Calculated properties

1. chalcopyrite CdSnAs2: r²SCAN+rVV10 (remark: without scattering by electrons) lattice thermal conductivity along the a axis at 300 K from the Boltzmann transport equation with r2SCAN 7.97 W/m-K, component of the lattice thermal conductivity tensor along b at 300 K (DFT-r2SCAN, BTE) 7.97 W/m-K, r2SCAN BTE lattice thermal conductivity along c at 300 K 7.96 W/m-K, direction-averaged phonon thermal conductivity of the isotopically pure crystal at 300 K from the Boltzmann transport equation with r2SCAN 8.07 W/m-K, phonon thermal conductivity κ_ph in the direction where it is highest, from the Boltzmann equation with r2SCAN at 300 K 7.97 W/m-K [experiment: thermal conductivity 4 W/(m K) (298 K), thermal conductivity 4 W/(m K) (chalcopyrite, 300 K)]